Simulation summary

GaPt₂Ge [Pmmn, No. 59] by r2SCAN meta-GGA → electric field gradient (EFG) Vzz at platinum nuclei -25.4 ×10²¹ V/m², (Vxx − Vyy)/Vzz at the Pt site 0.00
Co₃Na₅F₁₂ [P6̄2m, No. 189] by r2SCAN meta-GGA → mean-field estimate of the ordering temperature 37 K, Weiss temperature θW 37 K
AgCu₂Ca₂ [C2/c, No. 15], neutral vacancy on the Ca sublattice, Ca-rich conditions by r2SCAN meta-GGA → formation energy of the unrelaxed defect 2.23 eV
Fddd Sc₂S₃ (001)/R3̄m Bi₂Te₃ (0001) heterojunction by r2SCAN+rVV10 with HSE06 band edges → valence band discontinuity ΔEv (positive if higher in the film) -0.44 eV, conduction band discontinuity ΔEc (positive if higher in the film) 1.41 eV
AuTeO₄ [P2₁/c, No. 14], 197Au nuclear gamma resonance (NGR) spectrum by r2SCAN meta-GGA → quadrupole splitting (QS) at the Au site -1.13 mm/s, electric field gradient (EFG) Vzz at gold nuclei -10.2 ×10²¹ V/m², (Vxx − Vyy)/Vzz at the Au site 0.55
Cu₂YCeO₂Se₂ [P4mm, No. 99] by r2SCAN meta-GGA → per-atom electron population of the occupied Cu(3d) states 9.8, band center ε_3d − E_VBM of occupied Cu states -3.14 eV, per-atom electron population of the occupied O(2p) states 4.8, band center ε_2p − E_VBM of occupied O states -5.02 eV, per-atom electron population of the occupied Se(4p) states 4.9, band center ε_4p − E_VBM of occupied Se states -4.69 eV
IrRuBa₃LiO₉ [P6₃mc, No. 186] by r2SCAN meta-GGA → electric field gradient (EFG) Vzz at iridium nuclei -1.08 ×10²¹ V/m², (Vxx − Vyy)/Vzz at the Ir site 0.00, Ir quadrupolar coupling constant CQ (absolute value) 21.3 MHz, highest nuclear quadrupole resonance frequency of iridium 10.6 MHz
In4Sn [C2/m] by r2SCAN meta-GGA → distance to the convex hull 60 meV per atom